Calculated properties

Crystal; Symmetry; Theory; Result
orthorhombic SrMnSi2O6; No. 44; r2SCAN+U; E_f -2.73 eV/atom
Cs2TiTe3; Cmcm; r2SCAN+rVV10; volume 41.6 Å³ per atom
hexagonal Fe3Sb (iron antimonide); No. 194; DFT-PBE; volume 14.3 Å³ per atom
GdBi2O4I; P4/mmm; DFT-r2SCAN; compression modulus 71 GPa
tetragonal Na2BaTiO4 (sodium barium titanium oxide); No. 121; DFT-HSE06; calculated smallest direct gap 5.89 eV
TaNi3B4; P63/m; DFT-PBE; E_f -0.38 eV/atom
orthorhombic Mn2TlAsTe; No. 63; DFT-r2SCAN; "degree of spin polarisation of a current flowing in the best direction 0.0 %; maximum altermagnetic splitting ΔE_max 0.00 eV; mean altermagnetic band splitting 0.000 eV; energy of the lowest non-altermagnetic order relative to the lowest altermagnetic order -98.0 meV per magnetic atom"
tetragonal TlCuFe2S4 (thallium copper iron sulfide); No. 91; r2SCAN+rVV10; "degree of spin polarisation of a current flowing in the best direction 0.0 %; maximum altermagnetic splitting ΔE_max 0.00 eV; mean altermagnetic band splitting 0.000 eV; energy of the lowest non-altermagnetic order relative to the lowest altermagnetic order -0.3 meV per magnetic atom"
cubic Rh8B (rhodium boride); No. 225; DFT-r2SCAN; "mass per unit volume 11.66 g/cm³; energy above the convex hull of competing phases 89 meV per atom; E_coh per atom 5.54 eV/atom; DOS at EF 1.40 per eV per atom"
monoclinic K3CuF5 (potassium copper fluoride); No. 15; DFT-r2SCAN; calculated smallest direct gap 2.12 eV
MgFeO2; P-1; r2SCAN+U; "degree of spin polarisation of a current flowing in the best direction 0.0 %; maximum altermagnetic splitting ΔE_max 0.00 eV; mean altermagnetic band splitting 0.000 eV"
KIF4; P4/mbm; PBE0; calculated bandgap 5.30 eV